{"formula": "α-cristobalite SiO2(101) with 4.9 F atoms per nm²", "case": "etch step (*O)3SiF + F(g) → (*O)2SiF2 + *O• (F• breaking the Si-O back bond, from the Si side), 1.63 nm² cell", "xc": "r2SCAN+rVV10", "Bader charge of the reacting O at the TS [e]": -1.67, "Bader charge of the reacting Si at the TS [e]": 3.38, "Bader charge of the reacting F at the TS [e]": -0.34}